Ca2Ni2Ga (space group #12) was studied in r²SCAN, where its volume equals 19.3 Å³ per atom. Within r²SCAN, Li3SbO4 (space group #218) (remark: doubtful) is found to have a hole effective mass (harmonic mean over directions) of 1.681 m₀. Within GGA-PBEsol, CdHgSe2 (space group #31) (remark: without LO-TO splitting) is found to have a highest phonon wavenumber at q = 0 (without LO–TO splitting) of 185 1/cm. CsBaIrH6 (space group F-43m) was studied in PET-OMat-S+D3(BJ) (machine-learned potential), where its B_0 equals 29 GPa. BTaO4 (space group #216) was studied in r²SCAN, where its calculated density equals 3.876 g/cm3, its average nearest-neighbor distance equals 1.520 Å, its lattice parameter along the a axis equals 7.596 Å and its mean bond length between the Ta site and its 4 nearest neighbours equals 1.831 Å. In the lab, BTaO4 (behierite, I41/amd) shows a density of 7.86 g/cm³. In2Ge2Ga2Te3Se3 (space group #38) was studied in BEEF-vdW, where its volume equals 27.6 Å³ per atom. Within HISS+SOC, L12 TiRh3 is found to have a N(E) within ~0.2 eV of E_F of 0.541 states/eV per atom and an avg. Fermi velocity v_F of 5.881 10⁵ m/s. Within PET-OMAD-S (machine-learned potential), zinc-blende SnC (space group #216) is found to have a speed of sound (shear waves, polycrystal) of 3.433 km/s and a Debye temperature from elastic constants of 450.4 K.